Relaxed structures from a DFT study of In on Al's site at the perfect basal screw dislocation in AlN (P63mc)

They can include metastable forms and reference structures, such as a clean host or a free molecule. Learned potentials proposed many of the starting structures, and made any amorphous part.

The defect in the dipole's cell (Al287InN288), relaxed in r2SCAN:
576
Lattice="16.2484 -14.9327 1.5532 16.1962 14.9327 -1.5536 0 0 12.4276" pbc="T T T"
N 22.726 7.174 -0.649
Al 10.131 7.763 -0.601
Al 20.932 7.769 -0.476
N 20.938 9.667 -0.454
Al 11.941 10.229 -0.452
N 20.929 4.703 -0.373
Al 11.942 5.28 -0.387
N 11.928 7.176 -0.44
N 17.328 7.179 -0.366
Al 15.533 7.765 -0.36
N 15.536 9.659 -0.36
Al 17.329 10.253 -0.355
N 15.539 4.687 -0.281
Al 17.33 5.284 -0.293
N 17.327 12.149 -0.285
Al 15.534 12.736 -0.261
N 11.927 2.19 -0.163
Al 20.901 2.805 -0.231
N 17.317 2.197 -0.122
Al 15.529 2.79 -0.133
N 15.554 -0.297 0.115
Al 17.338 0.298 0.086
N 20.915 -0.31 0.15
Al 11.958 0.289 0.159
Al 22.675 0.311 0.199
N 3.775 2.2 0.185
Al 29.059 2.793 0.195
Al 15.556 -2.194 0.262
N 11.962 -2.796 0.358
Al 20.944 -2.208 0.362
N 10.2 -0.308 0.353
N 25.397 2.18 0.365
Al 10.176 -2.193 0.505
Al 7.442 2.788 0.517
N 10.163 -5.267 0.628
Al 22.75 -4.694 0.602
N 22.728 -2.806 0.554
N 7.44 4.684 0.579
Al 25.443 5.289 0.612
N 26.384 -5.269 0.927
Al 6.535 -4.67 0.935
N 9.214 7.171 0.936
Al 23.64 7.772 0.878
N 6.523 -2.771 0.964
Al 26.407 -2.237 1.014
N 26.481 -0.375 1.04
Al 23.656 2.791 1.032
N 23.659 4.688 0.98
Al 9.225 5.271 0.95
N 20.023 7.185 1.094
Al 12.839 7.758 1.122
N 12.844 9.648 1.11
Al 20.027 10.254 1.116
N 28.197 -2.818 1.197
Al 4.732 -2.199 1.175
N 9.178 2.186 1.235
N 12.848 4.687 1.193
Al 20.022 5.291 1.181
N 14.634 7.172 1.194
Al 18.228 7.77 1.179
N 18.232 9.665 1.189
Al 14.635 10.247 1.194
Al 6.482 0.324 1.306
N 18.231 4.694 1.268
Al 14.64 5.278 1.257
N 14.635 12.143 1.276
Al 18.228 12.738 1.276
N 4.721 -0.302 1.377
N 31.783 -0.298 1.442
Al 28.192 0.281 1.374
N 14.626 2.195 1.437
N 20 2.197 1.368
Al 12.838 2.792 1.376
Al 18.217 2.795 1.408
Al 1.122 0.3 1.465
N 14.652 -12.737 1.679
Al 18.243 -12.136 1.702
N 12.872 -0.302 1.728
N 18.238 -0.297 1.665
Al 14.65 0.294 1.652
Al 20.017 0.303 1.666
N 28.136 2.188 1.735
N 18.256 -10.238 1.843
N 14.658 -2.787 1.833
Al 18.248 -2.196 1.826
N 23.55 -0.352 1.846
Al 4.683 2.806 1.78
N 12.874 -10.245 1.926
Al 14.666 -9.652 1.858
Al 20.047 -9.644 1.927
N 14.658 -7.756 1.918
Al 18.252 -7.164 1.93
N 18.254 -5.269 1.917
Al 14.659 -4.682 1.916
N 20.039 -2.788 1.921
Al 12.866 -2.198 1.883
Al 9.222 0.273 1.898
N 6.437 2.177 1.938
Al 26.378 2.85 1.916
N 20.047 -7.751 2.013
Al 12.864 -7.162 1.991
N 12.866 -5.272 2.001
Al 20.049 -4.685 1.985
N 9.237 -2.777 2.103
Al 23.641 -2.222 2.121
N 26.386 4.725 2.113
Al 6.505 5.27 2.12
N 9.237 -7.748 2.175
Al 23.669 -7.17 2.229
N 23.676 -5.264 2.191
Al 9.248 -4.677 2.198
N 7.453 -5.26 2.464
Al 25.469 -4.67 2.466
Al 7.455 -2.188 2.506
Al 22.725 5.283 2.544
N 22.725 7.18 2.456
Al 10.131 7.763 2.504
N 25.457 -2.752 2.556
N 10.156 4.682 2.551
Al 20.932 7.771 2.63
N 3.823 -2.783 2.728
N 7.502 -0.293 2.714
N 22.675 2.177 2.731
N 20.931 4.703 2.733
Al 11.942 5.28 2.72
N 11.928 7.176 2.668
N 17.329 7.179 2.74
Al 15.534 7.765 2.747
N 15.536 9.66 2.746
N 20.937 9.668 2.652
Al 11.939 10.233 2.656
Al 29.088 -2.204 2.781
In 25.416 0.287 2.779
Al 10.152 2.796 2.776
N 15.539 4.687 2.826
Al 17.33 5.284 2.814
Al 17.329 10.253 2.752
N 17.327 12.149 2.822
Al 15.534 12.737 2.846
N 29.084 -0.302 2.939
N 11.927 2.19 2.943
Al 20.909 2.805 2.879
N 2.028 -0.296 2.992
Al 3.809 0.309 2.978
Al 30.871 0.293 3.011
N 17.318 2.198 2.985
Al 15.529 2.79 2.974
N 17.343 -12.735 3.232
Al 15.554 -12.141 3.249
N 15.554 -0.296 3.223
Al 17.338 0.3 3.196
N 20.905 -0.305 3.28
Al 11.957 0.288 3.265
Al 22.653 0.319 3.316
N 3.774 2.2 3.291
Al 29.058 2.797 3.302
N 15.564 -10.244 3.396
Al 17.355 -9.648 3.404
N 17.349 -2.784 3.39
Al 15.556 -2.194 3.37
N 20.956 -10.229 3.481
Al 11.976 -9.633 3.504
N 17.352 -7.753 3.475
Al 15.558 -7.165 3.471
N 15.559 -5.27 3.47
Al 17.353 -4.68 3.462
N 11.962 -2.798 3.465
Al 20.942 -2.203 3.478
N 10.199 -0.309 3.459
N 25.412 2.374 3.507
N 11.959 -7.742 3.553
Al 20.957 -7.169 3.583
N 20.959 -5.272 3.557
Al 11.959 -4.69 3.563
Al 10.176 -2.194 3.612
Al 7.442 2.788 3.623
Al 10.157 -7.169 3.717
N 10.162 -5.269 3.736
Al 22.752 -4.68 3.721
N 22.734 -2.781 3.685
N 7.439 4.684 3.685
Al 25.446 5.267 3.729
N 22.752 -7.763 3.756
N 26.385 -5.269 4.032
Al 6.535 -4.671 4.043
N 9.214 7.171 4.042
Al 23.643 7.765 3.987
N 6.523 -2.772 4.071
N 23.645 4.716 4.094
Al 9.225 5.271 4.056
Al 26.417 -2.206 4.193
Al 23.653 2.823 4.164
N 20.024 7.186 4.201
Al 12.839 7.76 4.229
N 12.844 9.651 4.218
Al 20.026 10.254 4.223
N 28.198 -2.812 4.31
Al 4.732 -2.199 4.282
N 9.177 2.186 4.341
N 12.848 4.686 4.3
Al 20.023 5.292 4.288
N 14.634 7.174 4.301
Al 18.229 7.77 4.286
N 18.232 9.665 4.296
Al 14.636 10.246 4.301
Al 6.482 0.324 4.413
N 18.232 4.696 4.375
Al 14.64 5.278 4.363
N 14.64 12.141 4.385
Al 18.228 12.739 4.383
N 4.721 -0.302 4.482
N 26.506 -0.345 4.493
N 31.781 -0.296 4.547
Al 28.225 0.301 4.549
N 14.626 2.195 4.544
N 19.999 2.203 4.476
Al 12.838 2.791 4.482
Al 18.216 2.798 4.514
Al 1.122 0.3 4.57
N 14.649 -12.738 4.785
Al 18.242 -12.136 4.808
N 12.872 -0.303 4.835
N 18.237 -0.296 4.778
Al 14.649 0.294 4.759
Al 20.014 0.312 4.787
N 18.256 -10.237 4.949
N 14.658 -2.787 4.94
Al 18.247 -2.195 4.936
N 28.161 2.203 4.853
Al 4.682 2.805 4.886
N 12.871 -10.239 5.032
Al 14.665 -9.65 4.965
Al 20.048 -9.643 5.034
N 14.658 -7.754 5.025
Al 18.253 -7.164 5.036
N 18.254 -5.269 5.024
Al 14.659 -4.682 5.023
N 20.037 -2.787 5.033
Al 12.865 -2.199 4.99
N 23.733 -0.292 5.021
Al 9.222 0.273 5.005
N 6.437 2.176 5.044
N 20.048 -7.75 5.12
Al 12.865 -7.161 5.1
N 12.866 -5.271 5.11
Al 20.049 -4.683 5.094
Al 26.389 2.832 5.06
N 9.237 -2.778 5.21
Al 23.677 -2.193 5.246
Al 6.504 5.268 5.227
N 9.24 -7.759 5.287
Al 23.667 -7.174 5.336
N 23.673 -5.272 5.298
Al 9.248 -4.678 5.305
N 26.383 4.712 5.252
N 7.454 -5.263 5.571
Al 25.467 -4.69 5.575
Al 7.455 -2.189 5.612
N 22.725 7.184 5.57
Al 10.133 7.757 5.612
N 25.451 -2.796 5.675
N 10.156 4.681 5.657
Al 22.723 5.288 5.657
Al 20.931 7.772 5.738
N 3.823 -2.783 5.835
N 7.502 -0.293 5.82
N 22.664 2.186 5.833
N 20.929 4.708 5.844
Al 11.943 5.279 5.826
N 11.93 7.173 5.775
N 17.329 7.179 5.847
N 20.937 9.669 5.759
Al 11.936 10.237 5.762
Al 29.098 -2.199 5.894
Al 25.456 0.278 5.948
Al 10.152 2.795 5.883
N 15.539 4.688 5.932
Al 17.33 5.285 5.921
Al 15.534 7.765 5.854
N 15.537 9.659 5.853
Al 17.33 10.252 5.859
N 17.33 12.148 5.929
N 11.927 2.189 6.05
Al 20.906 2.811 5.989
Al 15.538 12.737 5.955
N 2.028 -0.295 6.098
N 29.128 -0.304 6.074
Al 3.809 0.309 6.084
Al 30.894 0.297 6.131
N 17.316 2.199 6.092
Al 15.528 2.791 6.08
N 17.343 -12.735 6.338
N 15.553 -0.296 6.331
Al 17.336 0.301 6.305
Al 15.555 -12.14 6.354
N 20.942 -0.301 6.378
Al 11.957 0.288 6.372
Al 22.703 0.328 6.428
N 3.775 2.199 6.397
Al 29.072 2.797 6.417
N 15.564 -10.243 6.502
Al 17.355 -9.648 6.51
N 17.347 -2.784 6.497
Al 15.555 -2.194 6.477
N 20.956 -10.23 6.587
Al 11.974 -9.64 6.618
N 17.353 -7.753 6.582
Al 15.559 -7.165 6.579
N 15.559 -5.27 6.578
Al 17.353 -4.68 6.569
N 11.961 -2.798 6.572
Al 20.951 -2.2 6.583
N 10.199 -0.309 6.566
N 25.406 2.189 6.586
N 11.958 -7.747 6.661
Al 20.958 -7.168 6.69
N 20.962 -5.27 6.664
Al 11.959 -4.689 6.67
Al 10.176 -2.194 6.718
Al 7.442 2.787 6.73
Al 10.157 -7.169 6.823
N 10.162 -5.27 6.843
Al 22.755 -4.676 6.825
N 22.741 -2.775 6.788
N 7.439 4.682 6.791
Al 25.446 5.285 6.841
N 22.751 -7.766 6.864
N 26.388 -5.279 7.14
Al 6.535 -4.672 7.149
N 9.213 7.167 7.149
Al 23.642 7.772 7.097
N 6.523 -2.772 7.177
N 23.66 4.692 7.196
Al 9.224 5.269 7.163
Al 26.404 -2.199 7.27
Al 23.662 2.795 7.261
N 20.023 7.187 7.309
Al 12.838 7.761 7.335
N 12.843 9.653 7.322
Al 20.027 10.254 7.331
N 28.189 -2.803 7.414
Al 4.733 -2.199 7.389
N 9.178 2.186 7.448
N 12.848 4.685 7.407
Al 20.021 5.294 7.396
N 14.633 7.174 7.407
Al 18.228 7.77 7.393
N 18.232 9.665 7.404
Al 14.635 10.246 7.407
N 26.438 -0.317 7.46
Al 6.482 0.323 7.519
N 18.231 4.696 7.482
Al 14.639 5.279 7.47
N 14.638 12.141 7.49
Al 18.23 12.738 7.491
N 4.721 -0.302 7.589
Al 28.194 0.288 7.633
N 19.997 2.2 7.58
Al 12.838 2.791 7.589
Al 18.215 2.798 7.621
N 31.794 -0.298 7.662
Al 1.129 0.3 7.681
N 14.625 2.195 7.651
N 14.662 -12.735 7.896
Al 18.243 -12.136 7.915
N 12.871 -0.303 7.941
N 18.246 -0.296 7.88
Al 14.648 0.295 7.866
Al 20.028 0.309 7.886
N 14.657 -2.788 8.047
Al 18.25 -2.195 8.041
N 28.153 2.193 7.954
Al 4.683 2.805 7.993
N 12.878 -10.241 8.144
N 18.256 -10.238 8.056
Al 14.668 -9.65 8.074
Al 20.048 -9.643 8.14
N 14.659 -7.755 8.133
Al 18.253 -7.164 8.143
N 18.255 -5.269 8.13
Al 14.658 -4.683 8.13
N 20.04 -2.786 8.135
Al 12.865 -2.198 8.097
N 23.729 -0.293 8.128
Al 9.222 0.273 8.112
Al 26.376 2.799 8.141
N 20.047 -7.75 8.226
Al 12.864 -7.165 8.208
N 12.866 -5.274 8.217
Al 20.05 -4.683 8.199
N 6.437 2.176 8.151
N 9.238 -2.777 8.317
N 26.377 4.686 8.346
Al 6.504 5.266 8.333
N 9.238 -7.751 8.397
Al 23.668 -7.175 8.441
N 23.675 -5.273 8.402
Al 9.248 -4.677 8.412
Al 23.677 -2.194 8.351
N 7.454 -5.259 8.68
Al 25.469 -4.688 8.675
Al 7.455 -2.189 8.719
N 22.726 7.175 8.674
Al 10.133 7.756 8.717
N 25.455 -2.79 8.766
N 10.156 4.681 8.765
Al 22.726 5.276 8.759
Al 20.932 7.77 8.846
N 3.824 -2.784 8.943
N 7.502 -0.294 8.927
N 22.66 2.178 8.933
N 20.93 4.705 8.949
Al 11.943 5.278 8.933
N 11.93 7.173 8.88
N 20.938 9.667 8.867
Al 11.936 10.235 8.868
Al 29.094 -2.202 8.997
Al 25.446 0.269 8.986
Al 10.152 2.795 8.99
N 15.538 4.687 9.039
Al 17.329 5.284 9.028
N 17.328 7.179 8.955
Al 15.534 7.765 8.961
N 15.537 9.659 8.959
Al 17.33 10.252 8.966
N 17.329 12.148 9.035
Al 20.904 2.807 9.092
Al 15.538 12.736 9.06
N 2.033 -0.296 9.207
N 29.11 -0.307 9.162
Al 3.812 0.309 9.192
Al 30.884 0.294 9.231
N 11.927 2.19 9.157
N 17.315 2.198 9.197
Al 15.527 2.791 9.187
N 17.348 -12.734 9.447
N 15.554 -0.297 9.436
Al 17.338 0.3 9.406
Al 15.56 -12.14 9.466
N 20.94 -0.304 9.483
Al 11.957 0.289 9.479
Al 22.702 0.321 9.537
N 3.777 2.2 9.506
Al 29.063 2.791 9.52
N 15.566 -10.243 9.611
Al 17.357 -9.648 9.618
N 17.347 -2.785 9.601
Al 15.556 -2.195 9.583
N 20.956 -10.231 9.693
Al 11.969 -9.649 9.723
N 17.353 -7.753 9.689
Al 15.559 -7.165 9.686
N 15.559 -5.271 9.684
Al 17.352 -4.681 9.675
N 11.962 -2.797 9.679
Al 20.95 -2.204 9.687
N 10.199 -0.308 9.673
N 25.398 2.182 9.681
N 11.954 -7.753 9.769
Al 20.958 -7.17 9.795
N 20.961 -5.273 9.769
Al 11.96 -4.688 9.777
Al 10.176 -2.193 9.825
Al 7.442 2.788 9.838
Al 10.158 -7.165 9.932
Al 22.754 -4.681 9.929
N 22.739 -2.781 9.889
N 7.44 4.684 9.899
Al 25.445 5.275 9.94
N 22.751 -7.768 9.969
N 10.163 -5.268 9.951
N 26.388 -5.281 10.243
Al 23.642 7.768 10.201
Al 6.535 -4.67 10.257
N 6.523 -2.771 10.285
N 23.659 4.687 10.301
Al 9.226 5.27 10.271
N 9.215 7.169 10.257
Al 26.399 -2.208 10.36
Al 23.657 2.789 10.36
N 20.023 7.185 10.415
Al 12.839 7.759 10.441
N 12.844 9.649 10.427
Al 20.027 10.253 10.437
N 28.187 -2.806 10.519
Al 4.733 -2.199 10.496
N 26.43 -0.324 10.498
N 12.848 4.686 10.514
Al 20.021 5.292 10.502
N 14.634 7.173 10.515
Al 18.228 7.77 10.5
N 18.232 9.664 10.511
Al 14.636 10.245 10.513
Al 6.483 0.324 10.627
N 9.178 2.186 10.556
N 18.23 4.695 10.588
Al 14.64 5.278 10.578
N 14.64 12.138 10.595
Al 18.229 12.738 10.598
N 4.722 -0.302 10.698
Al 28.184 0.279 10.725
N 19.994 2.199 10.685
Al 12.838 2.791 10.696
Al 18.213 2.797 10.727
N 31.793 -0.299 10.761
Al 1.128 0.3 10.785
N 14.626 2.195 10.758
N 14.656 -12.738 11.001
Al 18.245 -12.135 11.023
N 12.872 -0.302 11.048
N 18.239 -0.298 10.983
Al 14.65 0.294 10.972
Al 20.018 0.306 10.985
Al 18.248 -2.197 11.146
N 28.145 2.185 11.059
Al 4.683 2.806 11.101
N 12.874 -10.246 11.25
N 18.257 -10.238 11.164
Al 14.665 -9.652 11.18
Al 20.048 -9.644 11.247
N 14.657 -7.756 11.239
Al 18.253 -7.165 11.25
N 18.253 -5.271 11.237
Al 14.658 -4.683 11.237
N 14.658 -2.788 11.153
N 20.037 -2.792 11.238
Al 12.866 -2.197 11.204
N 23.717 -0.3 11.225
Al 9.223 0.273 11.219
Al 26.371 2.799 11.242
N 20.047 -7.752 11.332
Al 12.863 -7.167 11.314
N 12.866 -5.275 11.323
Al 20.049 -4.687 11.305
N 6.438 2.177 11.259
N 9.237 -2.776 11.424
N 26.375 4.685 11.448
Al 6.505 5.269 11.442
N 9.24 -7.758 11.501
Al 23.667 -7.18 11.546
N 23.673 -5.282 11.505
Al 9.248 -4.675 11.519
Al 23.67 -2.204 11.454
N 7.454 -5.263 11.786
Al 25.465 -4.696 11.775
Al 7.455 -2.187 11.826
N 25.448 -2.803 11.857
N 10.156 4.682 11.872
Al 22.725 5.274 11.864
N 3.823 -2.784 12.05
N 7.503 -0.292 12.035
Al 25.443 0.258 12.026
N 22.656 2.175 12.036
Al 29.097 -2.205 12.101
Al 10.152 2.796 12.097
N 29.123 -0.31 12.249
N 2.029 -0.296 12.314
Al 3.81 0.309 12.3
Al 30.888 0.295 12.33
N 17.345 -12.734 12.553
Al 15.557 -12.14 12.57
N 15.565 -10.244 12.717
Al 17.356 -9.648 12.724
N 17.348 -2.785 12.709
N 20.956 -10.229 12.801
Al 11.967 -9.649 12.828
N 17.353 -7.754 12.796
Al 15.558 -7.166 12.792
N 15.559 -5.271 12.791
Al 17.353 -4.681 12.782
N 11.953 -7.753 12.875
Al 20.955 -7.173 12.903
N 20.955 -5.279 12.877
Al 11.96 -4.687 12.883
Al 10.157 -7.163 13.035
N 22.752 -7.764 13.079
